* Sc$_{0.375}$Y$_{0.625}$VO$_4$ (I4$_1$/amd), randomly mixed alloy: r²SCAN formation enthalpy -3.2 eV atom⁻¹
* L-antimony(III) oxyfluoride: r2SCAN+rVV10 formation enthalpy -1.9 eV atom⁻¹
* tetragonal SrNi$_2$As$_2$ (I4/mmm): r²SCAN formation enthalpy -0.7 eV atom⁻¹
* cubic Bi$_{12}$NiO$_{20}$ (I23): r²SCAN formation enthalpy -1.2 eV atom⁻¹